DFT results

Formula & Symmetry & System & Functional & Remark & Result \\
\hline
MgSrSe4 & I222, orthorhombic & - & r2SCAN+D3(BJ)-ATM & - & ΔHf -1.20 eV/atom \\
Ba6Te2S3Se & C2, monoclinic & - & DFT (r2SCAN) & - & calculated energy band gap 2.11 eV \\
YNiSi & P-6m2 & - & DFT (r2SCAN) & doubtful: it relaxed to a cell whose proportions differ from the given one's by over 8% & orientation-averaged ρλ product 9.297 10⁻¹⁶ Ω m²; basal-plane ρλ 7.860 10⁻¹⁶ Ω m²; out-of-plane (c-axis) ρλ product 14.65 10⁻¹⁶ Ω m²; νH 0.323; polycrystalline longitudinal sound velocity 5.680 km/s; S-wave velocity of the polycrystalline material 2.905 km/s \\
AlPtSi & F-43m, cubic & - & hybrid DFT (HSE06) & doubtful: it includes the strain energy of another functional's geometry & ΔHf -0.85 eV/atom \\
AlAgZr2 & I4/mmm, tetragonal & at the lattice parameters of Zr2ZnAl & DFT (r2SCAN) & - & electrical resistivity at 300 K 23.9 uOhm cm \\
GaIrMgSr & R3m, rhombohedral & at the lattice parameters of SrMgNiGa & r2SCAN+SOC & - & calculated energy band gap 0.00 eV \\
In2AsN & P4/mmm, tetragonal & external pressure of 8 GPa & hybrid DFT (HSE06) & - & calculated energy band gap 0.00 eV \\
PbInS3 & P-31m, trigonal & - & HSE06+D3(BJ) & - & cell volume per atom 26.5 A^3/atom \\
Mg2SeTe & I-42d, tetragonal & +0.75% (100) biaxial strain & GLLB-SC & - & calculated energy band gap 4.47 eV \\
Cd3MgS3Se & P3m1 & - & PET-OMAD-S+D3(BJ) (machine-learned potential) & - & ΔHf -0.82 eV/atom \\
γ′-Ni4N & - & under biaxial strain of -2.4% in the (001) plane, other dimensions fixed & DFT-PBEsol & without LO-TO splitting & ω_max(Γ) 664 cm^-1 \\
MoPt2 & Immm & +0.8% biaxial strain in the (100) plane & DFT-PBEsol & without LO-TO splitting & ω_max(Γ) 180 cm^-1 \\